First-principles data

Q: What does B3LYP-D4/C-PCM give for the wet-etch step in which HF in water breaks the Y-O bond of the Y2O3 cluster model Y(OH)F(H2O)-OY(OH)2(H2O) (3 additional explicit water molecules, 1 M etchant, pathway in which the metal first binds the incoming group) (remark: this method missed its lab check; another path, with a much lower barrier, may be taken instead; the metal has fewer neighbors than in many solids, so may react far more easily than its film; the metal may hold too few waters; ωB97M-V's barriers on metals are below measured ones; forms with a further bridge, which can be much lower, were left out)?
A: The rise in G at 25 °C evaluated between the same two points as the ωB97M-V barrier is 35.0 kJ/mol.